Simulation summary

When a sodium atom occupying a hafnium lattice site in orthorhombic HfO2 in Pca21, #29 is calculated with r2SCAN with HSE06 band edges + a polaron self-interaction correction (remark: a charge may not be stable), the ZPL energy for electron capture by the -2 charge state is 4.60 eV, the relaxation energy for electron capture in charge state -2 is 1.29 eV, the mean phonon energy Eph for capture of an electron by the -2 charge state is 53 meV, the Huang–Rhys factor (lower bound) for electron capture in the -2 charge state is 24.3, the classical barrier for electron capture by multiphonon emission at a center of charge -2 is 2.14 eV and the full width at half maximum of the emission band at room temperature for electron capture at charge -2 is 0.70 eV.
We ran CCSD(T)//ωB97X-D3(BJ) on the reaction MnO3(g) + e⁻ → MnO2⁺(g) + O⁻(g) + e⁻ (remark: not checked against measurements; some of this molecule's thresholds have a large triples correction; spin-contaminated; a ground state's spin is unsure) and found that its thermochemical onset at 0 K is 12.74 eV.
When the elementary step Ta(CH3)3Cl2* + AlH2* → Ta(CH3)3Cl* + AlH2Cl* on Al-terminated Al3Ta(110) is calculated with harmonic transition-state theory on r2SCAN+rVV10//rev-vdW-DF2 (remark: the same calculation in rev-vdW-DF2 missed its lab check on barriers; an adsorbed state has a lower form, perhaps behind a barrier; the path may rise further; only an estimate, as no saddle converged), the log10(kf/s⁻¹) at 200 °C, per site at unit coverages is 9.1, the log10(kf/s⁻¹) at 300 °C, per site at unit coverages is 9.4 and the log10(kf/s⁻¹) at 400 °C, per site at unit coverages is 9.6.
When Ti-doped W(100) (one substitutional dopant, site 1.5 Å below the surface) is calculated with rev-vdW-DF2 (remark: this method missed its lab check on pure metals), the substitution energy of Ti for W relative to bulk Ti and bulk W is -0.49 eV and the ΔE_seg (this site minus the equivalent site at 4.6 Å depth) is -0.02 eV.